Computed values

With r2SCAN, we obtain for an O atom (bonded to 2 In and 2 Zn; 3.62 Å from the defect) at an O vacancy holding one H (charge -1; as H on metal; the missing O was bonded to 1 Ga and 2 Zn; nearest metals Ga at 1.6 Å, Zn at 2.4 Å, Zn at 2.8 Å, Zn at 3.3 Å and Ga at 3.3 Å) in amorphous InGaZnO4 of low density (5.53 g/cm³) (remark: not checked against measurements; a learned potential made the glass; metals trap two of the electrons, and in HSE06 such forms are almost never as stable as charge +1; without the cell's charged background, about 0.2 eV higher per unit of positive charge; with the core hole its sign may differ) an initial-state O 1s core-level shift (CLS) from the mean O binding energy in the defect-free film of 0.05 eV and an initial-state oxygen 1s core-electron binding energy minus that of the same atom without the defect of 0.14 eV.